Simulation summary

Formula	Symmetry	System	Functional	Remark	Result
Ga₄SbP₃As₂	Cm	-	PBEsol	-	smallest first-neighbour distance of gallium 2.347 Å; longest Ga bond length in the first coordination shell 2.487 Å
indium gallium nitride (In₃GaN₄)	Cm	-	PBEsol	-	smallest first-neighbour distance of gallium 1.967 Å; longest Ga bond length in the first coordination shell 2.032 Å
Li₂SrGa₂ intermetallic	I4/mmm	+1% biaxial strain in the (001) plane	PBEsol	doubtful	smallest first-neighbour distance of gallium 2.410 Å
indium gallium aluminum antimonide (In₃GaAlSb₅)	Cm	-	PBE	-	smallest first-neighbour distance of gallium 2.693 Å; longest Ga bond length in the first coordination shell 2.741 Å
Ga₃AlIn₄P₆As₂	Pm	-	PBE	-	smallest first-neighbour distance of gallium 2.381 Å; longest Ga bond length in the first coordination shell 2.474 Å
gallium vanadium sulfide (GaVS₄)	Cmmm	at 7.5 GPa	PBEsol	doubtful	smallest first-neighbour distance of gallium 2.311 Å